Calculations on Ni9Pd2Pt [P4/mmm] with r2SCAN yield a net moment of 0.7 μB/atom.
With r2SCAN+U, we obtain for triclinic MgCo$_3$O(PO$_4$)$_3$ [P$\bar{1}$] a net moment of 0.0 μB/atom.